| crystal | space group | case | theory | remark | result |
|---|---|---|---|---|---|
| NbSi₂ | P6₂22, #180 | lithium hopping between interstitial positions | optB86b-vdW on r2SCAN geometries | not checked against measurements | E_m along [100] 1.12 eV; migration barrier in all three dimensions 1.39 eV; transition-state solution energy of Li, highest saddle, vs. elemental bulk Li 3.42 eV |
| NbN | P6̄m2, #187 | vacancy-mediated migration of rhenium, Nb-site substitutional–vacancy pair, vacancy also on the Nb site | PBEsol on r2SCAN geometries | not checked against measurements; activation energies built on it missed their lab check | E_m along [001] 3.19 eV; upper limit on the migration energy for diffusion in all three dimensions 3.44 eV; peak energy of the highest impurity–vacancy exchange step, measured from the most strongly bound impurity–vacancy pair 1.48 eV |
| hcp Co | P6₃/mmc, #194 | diffusion of cobalt-site gold via cobalt vacancies, path: the lowest for long-range travel | RPBE | - | activation barrier for hopping 0.97 eV |
| diffusion of the pair of substitutional Ag and a vacancy on Ru sites along the Σ5 (310)[001] symmetric tilt grain boundary in CsCl-type RuAl | - | - | DFT-PBEsol | not checked against measurements | E_m along [001] 2.95 eV |
| NbC | Fm-3m | In migration by the vacancy mechanism, on C's site, paired with a vacancy of C | DFT-r2SCAN | not checked against measurements; activation energies built on it missed their lab check | migration barrier in all three dimensions 2.75 eV; peak energy of the highest impurity–vacancy exchange step, measured from the most strongly bound impurity–vacancy pair 2.29 eV |
| Pd₂Si | P6̄2m, #189 | vacancy-mediated migration of calcium, Pd-site substitutional–vacancy pair, vacancy also on the Pd site | RPBE on r2SCAN geometries | not checked against measurements; activation energies built on it missed their lab check | in-plane migration barrier, (001) plane 1.01 eV; upper limit on the migration energy for diffusion in all three dimensions 2.12 eV; peak energy of the highest impurity–vacancy exchange step, measured from the most strongly bound impurity–vacancy pair 0.39 eV |
| diffusion of the pair of substitutional Si and a vacancy on Al sites along the (112)[1-10] symmetric tilt grain boundary in θ-CuAl2 | - | - | RPBE | not checked against measurements; the defect's lowest form includes an antisite, and might come apart; a lower path may exist | E_m along [11̄0] 1.17 eV; E_m along [111̄] 1.13 eV; lowest activation energy for migration along the boundary minus that in the bulk 0.43 eV; migration barrier in the easiest direction minus the bulk's, plus the segregation energy -0.62 eV |
| Ru2Al3 | I4/mmm | Fe migration by the vacancy mechanism, on Ru's site, paired with a vacancy of Ru | DFT-r2SCAN | not checked against measurements; an upper bound; activation energies built on it missed their lab check | in-plane migration barrier, (001) plane 3.30 eV; upper limit on the migration energy for diffusion in all three dimensions 6.16 eV; peak energy of the highest impurity–vacancy exchange step, measured from the most strongly bound impurity–vacancy pair 2.48 eV |
| cubic Y₂O₃ | - | tantalum hopping between interstitial positions, path: the lowest for long-range travel, charge +2 | DFT-HSE06 | a change of spin could lower the barrier; not checked against measurements | activation barrier for hopping 2.51 eV; pressure derivative of the migration barrier, dE_m/dP 1.2 Å3 |
| MoN | Pnma, #62 | vacancy-mediated migration of tin, Mo-site substitution plus Mo vacancy, b < c < a cell convention | DFT-r2SCAN | not checked against measurements; the perfect host can distort, which makes this less sure; a structure wasn't relaxed in its final electronic state; activation energies built on it missed their lab check | E_m along [010] 2.99 eV; upper-bound migration barrier for diffusion in the (100) plane 3.62 eV; upper limit on the migration energy for diffusion in all three dimensions 3.65 eV; peak energy of the highest impurity–vacancy exchange step, measured from the most strongly bound impurity–vacancy pair 0.66 eV |
| IrSi | Pnma, #62 | vacancy-mediated migration of copper, substitutional on the Si site, paired with a Si vacancy, b < a < c setting | optB86b-vdW on r2SCAN geometries | not checked against measurements; activation energies built on it missed their lab check | E_m along [010] 0.69 eV; upper limit on the migration energy for diffusion in all three dimensions 1.55 eV; peak energy of the highest impurity–vacancy exchange step, measured from the most strongly bound impurity–vacancy pair 0.38 eV |
| Hf | P6₃/mmc, #194 | iridium hopping between interstitial positions | PBEsol on r2SCAN geometries | not checked against measurements; a lower path may be missing; activation energies built on it missed their lab check | migration barrier in all three dimensions 0.20 eV |
| Nb2N | P-31m | Cd migration by the vacancy mechanism, on Nb's site, paired with a vacancy of Nb | DFT-r2SCAN | not checked against measurements; activation energies built on it missed their lab check | in-plane migration barrier, (001) plane 3.40 eV; upper limit on the migration energy for diffusion in all three dimensions 3.84 eV; peak energy of the highest impurity–vacancy exchange step, measured from the most strongly bound impurity–vacancy pair 0.93 eV |
| Ta | Im-3m | He migration by the interstitial mechanism, path: the lowest for long-range travel | RPBE | - | activation barrier for hopping 0.08 eV |
| diffusion of the pair of substitutional Si and a vacancy on Al sites along the Σ3 (112)[1-10] symmetric tilt grain boundary in L12 Al3Sc | - | - | DFT-r2SCAN | not checked against measurements | E_m along [11̄0] 1.37 eV; E_m along [111̄] 1.57 eV; lowest activation energy for migration along the boundary minus that in the bulk 0.20 eV; migration barrier in the easiest direction minus the bulk's, plus the segregation energy -0.74 eV |
| V₂AlC | P6₃/mmc, #194 | vacancy-mediated migration of tantalum, Al-site substitutional–vacancy pair, vacancy also on the Al site | PBEsol on r2SCAN geometries | not checked against measurements; activation energies built on it missed their lab check | in-plane migration barrier, (001) plane 1.19 eV; peak energy of the highest impurity–vacancy exchange step, measured from the most strongly bound impurity–vacancy pair 1.19 eV |
| Mo₂N | I4₁/amd, #141 | iron hopping between interstitial positions | PBEsol on r2SCAN geometries | not checked against measurements; the host's order may not be its lowest; the perfect host can distort, which makes this less sure | migration barrier in all three dimensions 1.23 eV; transition-state solution energy of Fe, highest saddle, vs. elemental bulk Fe 4.34 eV |
| TiSi | Pnma, #62 | vacancy-mediated migration of yttrium, Ti-site substitution plus Ti vacancy, b < c < a cell convention | DFT-r2SCAN | not checked against measurements; activation energies built on it missed their lab check | E_m along [010] 3.36 eV; upper limit on the migration energy for diffusion in all three dimensions 3.87 eV; peak energy of the highest impurity–vacancy exchange step, measured from the most strongly bound impurity–vacancy pair 2.95 eV |
| diffusion of the interstitial H in bulk tetragonal MoSi2 | - | - | r2SCAN+rVV10 | the same calculation in r2SCAN missed its lab check | barrier to migration 0.37 eV |
| Si2N2O | Cmc21 | As migration by the interstitial mechanism, path: the lowest for long-range travel along one line, charge +1 | DFT-HSE06 | a change of spin could lower the barrier; not checked against measurements | activation barrier for hopping 0.70 eV |
| (011) twin-boundary diffusion of interstitial C in C54 TiSi₂ | - | with a the shortest axis and c the longest | RPBE | not checked against measurements | E_m along [100] 0.86 eV; E_m along [011̄] 0.82 eV; lowest activation energy for migration along the boundary minus that in the bulk -0.02 eV; migration barrier in the easiest direction minus the bulk's, plus the segregation energy -0.15 eV |
| Os | P6₃/mmc, #194 | vacancy-mediated migration of titanium, Os-site substitutional–vacancy pair, vacancy also on the Os site | optB86b-vdW on r2SCAN geometries | not checked against measurements | in-plane migration barrier, (001) plane 3.07 eV; upper limit on the migration energy for diffusion in all three dimensions 3.15 eV; peak energy of the highest impurity–vacancy exchange step, measured from the most strongly bound impurity–vacancy pair 1.53 eV; solute–vacancy binding energy (positive = attractive) 0.05 eV |
| V₂N | P3̄1m, #162 | silver hopping between interstitial positions | RPBE on r2SCAN geometries | not checked against measurements | in-plane migration barrier, (001) plane 1.63 eV; migration barrier in all three dimensions 2.89 eV; transition-state solution energy of Ag, highest saddle, vs. elemental bulk Ag 8.35 eV |
| α-Al₂O₃ | - | vanadium hopping between interstitial positions, path: the lowest for long-range travel along one line, charge +2 | DFT-PBEsol | not checked against measurements | activation barrier for hopping 3.38 eV; pressure derivative of the migration barrier, dE_m/dP 6.9 Å3 |